Calculated properties

| crystal | space group | case | functional | result |
|---|---|---|---|---|
| BaMg8Al4 | I4/mmm | magnesium-site gold (10-fold site), sublattice concentration 1/32 | r2SCAN | density of states within about 0.4 eV of the Fermi energy 0.361 states/eV per atom |
| Ga2B3P5 | Imm2 | neutral boron vacancy (site 2 of 2), calculated in a cell of 30 atoms | HSE06 | calculated ε(lowest unoccupied) − ε(highest occupied) 0.000 eV |